Simulation summary

Compound  Symmetry  Case  Method  Remark  Defect formation energy [eV]
Al4AsPSb2  R3m, no. 160  neutral vacant Sb site (site 1 of 2), 32-atom supercell, referenced to the pure elements  SevenNet-0 (machine-learned potential)  -  2.0
PdZn2Zr2  P4/mbm, no. 127  neutral H at an interstitial site, 30-atom supercell, referenced to the pure elements  DFT-PBEsol  -  -0.7
Mg2Ni3Si  R-3m  neutral Ni-on-Si antisite, 24-atom cell, from the pure elements  r2SCAN+rVV10  -  2.0
MgO7Zn6  Cm, no. 8  neutral vacant O site (site 7 of 7), 28-atom supercell, referenced to the pure elements  DFT (r2SCAN)  -  5.1
Mn2PAs  Pmn21  neutral P-on-Mn antisite (site 2 of 2), 32-atom cell, from the pure elements  MACE-MPA-0 (machine-learned potential)  -  2.3
Sn2S3Te  P3m1  neutral S vacancy (site 5 of 6), 48-atom cell, from the pure elements  rev-vdW-DF2  doubtful: it includes the strain energy of another functional's geometry  1.4
AlGa5Sc2  Pbam, no. 55  neutral vacant Sc site, 32-atom supercell, referenced to the pure elements  hybrid DFT (HSE06)  doubtful: it includes the strain energy of another functional's geometry  2.1
Ag2PbGeS4  Ama2  neutral Ag-on-Ge antisite, 32-atom cell, from the pure elements  PET-MAD-S 1.6 (machine-learned potential)  -  3.1
Pd5SiTi  P4/mmm, no. 123  neutral Pd antisite on the Ti site, 28-atom supercell, referenced to the pure elements  MACE-MPA-0 (machine-learned potential)  -  2.3
Ge5Si11  P3m1  neutral Ge vacancy (site 2 of 5), 64-atom cell, Si-rich  AM05  doubtful: it includes the strain energy of another functional's geometry  2.5
LaPt3PdB  P-31m  neutral Pt-on-B antisite, 36-atom cell, from the pure elements  PET-OMAD-S (machine-learned potential)  -  3.0
MoS3SeV  Pmm2, no. 25  neutral S antisite on the Se site, 24-atom supercell, referenced to the pure elements  DFT (r2SCAN)  doubtful: it includes the strain energy of another functional's geometry  -0.5
Al3CuGe2Y3  P31m, no. 157  neutral vacant Al site, 27-atom supercell, referenced to the pure elements  vdW-DF3-opt2  doubtful: it includes the strain energy of another functional's geometry  1.6
MoS3Se7Ta4  R3m, no. 160  neutral vacant Se site (site 6 of 7), 45-atom supercell, referenced to the pure elements  rev-vdW-DF2  doubtful: it includes the strain energy of another functional's geometry  2.9
Al2AsGa2Sb3  Pm, no. 6  neutral Sb antisite on the As site (next to 1 Al and 3 Ga), 32-atom supercell, referenced to the pure elements  hybrid DFT (HSE06)  doubtful: it includes the strain energy of another functional's geometry  0.4
Cd2MgS4Zn  R3m, no. 160  neutral Zn antisite on the Mg site, 32-atom supercell, referenced to the pure elements  SCAN  doubtful: it includes the strain energy of another functional's geometry  1.5
BFe4Lu  P6/mmm, no. 191  neutral vacant Lu site (20-fold site), 36-atom supercell, referenced to the pure elements  DFT-PBEsol  -  5.3
In9Mg2Sn  P4/mmm, no. 123  neutral vacant In site (site 2 of 4), 24-atom supercell, referenced to the pure elements  PET-MAD-S 1.6 (machine-learned potential)  -  0.4
YCd2BiO6  R3  neutral Cd vacancy (site 1 of 2), 40-atom cell, from the pure elements  BLYP  doubtful: it includes the strain energy of another functional's geometry  4.7
AgMg3Pd12  P4/mmm, no. 123  neutral vacant Mg site (site 1 of 2), 32-atom supercell, referenced to the pure elements  SevenNet-l3i5 (machine-learned potential)  -  3.0
GaSSe  P1, no. 1  neutral vacant S site (3-fold site), 36-atom supercell, referenced to the pure elements  hybrid DFT (HSE06)  doubtful: it includes the strain energy of another functional's geometry  2.4
Pd2S4U  C2/c, no. 15  neutral S antisite on the Pd site, 28-atom supercell, referenced to the pure elements  DFT-PBEsol  -  1.3
AlGe2La2  P4/mbm, no. 127  neutral vacant Ge site, 30-atom supercell, referenced to the pure elements  DFT (LDA)  doubtful: it includes the strain energy of another functional's geometry  1.9
MoSeTe3Zr  P3m1, no. 156  neutral vacant Zr site, 24-atom supercell, referenced to the pure elements  r2SCAN+rVV10  -  4.2
In4AsSb3  P-1  neutral In-on-Sb antisite (site 2 of 2), 32-atom cell, from the pure elements  hybrid DFT (HSE06)  doubtful: it includes the strain energy of another functional's geometry  -0.2
As2Ba3P  P-62m, no. 189  neutral vacant P site, 36-atom supercell, referenced to the pure elements  DFT (r2SCAN)  -  2.3
Cd4Hg2Se3Te3  Pm, no. 6  neutral vacant Hg site (site 2 of 2), 24-atom supercell, referenced to the pure elements  DFT (LDA)  doubtful: it includes the strain energy of another functional's geometry  2.1
C3Nb2Zr  Immm, no. 71  neutral vacant C site (site 1 of 2), 30-atom supercell, referenced to the pure elements  hybrid DFT (HSE06)  doubtful: it includes the strain energy of another functional's geometry  0.1
Ba3Bi2FeO9  P-3m1, no. 164  neutral vacant O site (next to 2 Bi), 30-atom supercell, referenced to the pure elements  DFT-PBEsol  -  1.5
GeSe3Sr  C2/m, no. 12  neutral Ge antisite on the Sr site, 30-atom supercell, referenced to the pure elements  DFT (r2SCAN)  -  4.7
LaAu4ZnAl2  R-3m  neutral Al-on-Au antisite (4-fold site), 32-atom cell, from the pure elements  DFT-PBEsol  -  0.8
Ta2O5  Cmmm  neutral Li interstitial, 28-atom cell, from the pure elements  PET-OMAD-S (machine-learned potential)  -  -2.1